DFT results

Calculations on AgTiMoO6 (space group P1) with r2SCAN shifted to the HSE06 gap yield a direct-transition absorption coefficient α(589 nm) of 56 per μm.
With r2SCAN+rVV10 shifted to the HSE06 gap, we obtain for CsIBr6 (space group C2/m) a direct-transition absorption coefficient α(589 nm) of 30 per μm.
Calculations on triclinic C40H24S2 (space group P-1, triclinic) with r2SCAN+rVV10 shifted to the HSE06 gap yield a direct-transition absorption coefficient α(589 nm) of 13 per μm.
With r2SCAN shifted to the HSE06 gap, we obtain for rhombohedral Na6PtAs2 (space group R-3m, rhombohedral) a direct-transition absorption coefficient α(589 nm) of 20 per μm.
With r2SCAN+rVV10 shifted to the HSE06 gap, we obtain for monoclinic Na2SbBr5 (space group C2, monoclinic) a direct-transition absorption coefficient α(589 nm) of 15 per μm.
Calculations on monoclinic CrRe2O8 (space group C2/m, monoclinic) with r2SCAN+U+rVV10 shifted to the HSE06 gap yield a direct-transition absorption coefficient α(589 nm) of 17 per μm.
With r2SCAN+rVV10 shifted to the HSE06 gap, we obtain for monoclinic SrSe3 (space group Pc, monoclinic) a direct-transition absorption coefficient α(589 nm) of 12 per μm.
Calculations on triclinic Bi2Se4Cl7 (space group P-1, triclinic) with r2SCAN+rVV10 shifted to the HSE06 gap yield a direct-transition absorption coefficient α(589 nm) of 6.0 per μm and a η_max of an ideal 0.5 μm thick solar cell (direct transitions only) of 28.5 %.
With r2SCAN shifted to the HSE06 gap + spin-orbit coupling, we obtain for monoclinic Sr2Bi2O2Se3 (space group C2/m, monoclinic) a direct-transition absorption coefficient α(589 nm) of 13 per μm.
Calculations on monoclinic Fe2RuBr8 (space group C2/m, monoclinic) with r2SCAN+U+rVV10 shifted to the HSE06 gap yield a direct-transition absorption coefficient α(589 nm) of 3.1 per μm.
Calculations on triclinic Tl2CuCo3F12 (space group P1, triclinic) with r2SCAN+U shifted to the HSE06 gap yield a direct-transition absorption coefficient α(589 nm) of 14 per μm.
Calculations on monoclinic K2C4O2S2·2H2O (space group P2_1/c, monoclinic) with r2SCAN+rVV10 shifted to the HSE06 gap yield a direct-transition absorption coefficient α(589 nm) of 9.6 per μm.
Calculations on triclinic C19H20INO3 (space group P1, triclinic) with r2SCAN+rVV10 shifted to the HSE06 gap yield a direct-transition absorption coefficient α(589 nm) of 24 per μm.
With r2SCAN+rVV10 shifted to the HSE06 gap, we obtain for orthorhombic K2TeSe2 (space group Cmc2_1, orthorhombic) a direct-transition absorption coefficient α(589 nm) of 18 per μm.
Calculations on monoclinic Pb3Po2Br2 (space group C2/m, monoclinic) with r2SCAN+rVV10 shifted to the HSE06 gap yield a direct-transition absorption coefficient α(589 nm) of 25 per μm and a η_max of an ideal 0.5 μm thick solar cell (direct transitions only) of 26.8 %.
Calculations on orthorhombic KIrTeO6 (space group Imma, orthorhombic) with r2SCAN shifted to the HSE06 gap yield a direct-transition absorption coefficient α(589 nm) of 50 per μm.
Calculations on tetragonal Fr2AgCl7 (space group I4/mmm, tetragonal) with r2SCAN+rVV10 shifted to the HSE06 gap yield a direct-transition absorption coefficient α(589 nm) of 34 per μm.
Calculations on rhombohedral KIrF6 (space group R-3, rhombohedral) with r2SCAN shifted to the HSE06 gap yield a direct-transition absorption coefficient α(589 nm) of 14 per μm.
Calculations on triclinic FrTaSiS5 (space group P-1, triclinic) with r2SCAN+rVV10 shifted to the HSE06 gap yield a direct-transition absorption coefficient α(589 nm) of 12 per μm.
Calculations on orthorhombic CsGaH2 (space group Pnma, orthorhombic) with r2SCAN shifted to the HSE06 gap yield a direct-transition absorption coefficient α(589 nm) of 11 per μm.
Calculations on monoclinic RbOsOCl4 (space group C2/m, monoclinic) with r2SCAN+rVV10 shifted to the HSE06 gap yield a direct-transition absorption coefficient α(589 nm) of 0.14 per μm.
Calculations on KVOBr4 (space group C2) with r2SCAN+rVV10 shifted to the HSE06 gap yield a direct-transition absorption coefficient α(589 nm) of 8.9 per μm.
Calculations on orthorhombic LaMnN3 (space group Cmcm, orthorhombic) with r2SCAN shifted to the HSE06 gap yield a direct-transition absorption coefficient α(589 nm) of 47 per μm.
With r2SCAN shifted to the HSE06 gap, we obtain for trigonal AgCuZnF6 (space group P-31c, trigonal) a direct-transition absorption coefficient α(589 nm) of 0.00 per μm and a η_max of an ideal 0.5 μm thick solar cell (direct transitions only) of 26.5 %.
Calculations on monoclinic AgMnH2Cl8 (space group C2/m, monoclinic) with r2SCAN+U+rVV10 shifted to the HSE06 gap yield a direct-transition absorption coefficient α(589 nm) of 16 per μm.
With r2SCAN+rVV10 shifted to the HSE06 gap, we obtain for triclinic C34H44 (space group P-1, triclinic) a direct-transition absorption coefficient α(589 nm) of 4.9 per μm.
With r2SCAN+U shifted to the HSE06 gap, we obtain for CaYV2O6 (space group Pc) a direct-transition absorption coefficient α(589 nm) of 17 per μm.
Calculations on V3Si2O8 (space group Pc) with r2SCAN+U shifted to the HSE06 gap yield a direct-transition absorption coefficient α(589 nm) of 60 per μm.
Calculations on monoclinic RbAuBrCl2 (space group C2/m, monoclinic) with r2SCAN+rVV10 shifted to the HSE06 gap yield a direct-transition absorption coefficient α(589 nm) of 42 per μm.
With r2SCAN+rVV10 shifted to the HSE06 gap, we obtain for monoclinic RbNbOI4 (space group C2, monoclinic) a direct-transition absorption coefficient α(589 nm) of 18 per μm.
Calculations on tetragonal Rb4Ru2OCl10 (space group I4/mmm, tetragonal) with r2SCAN+rVV10 shifted to the HSE06 gap yield a direct-transition absorption coefficient α(589 nm) of 50 per μm and a η_max of an ideal 0.5 μm thick solar cell (direct transitions only) of 18.4 %.
With r2SCAN+rVV10 shifted to the HSE06 gap, we obtain for orthorhombic GeSe (space group Cmcm, orthorhombic) a direct-transition absorption coefficient α(589 nm) of 100 per μm.